| crystal | space group | case | functional | remark | net spin on the atom (in its Voronoi cell) [electrons] |
|---|---|---|---|---|---|
| monoclinic HfO2 | P21/c | C on O's site next to Sn on Hf's site, charge +1, spin 1/2, on the O site with 3 Hf at a mean 2.08 Å, about C1 symmetry, nucleus: Hf with 6 O at 2.04 to 2.17 Å and 1 C at 2.33 Å, 2.33 Å from the atom with the most spin | r²SCAN on HSE06 geometries | this charge is never the stable one | 0.081 |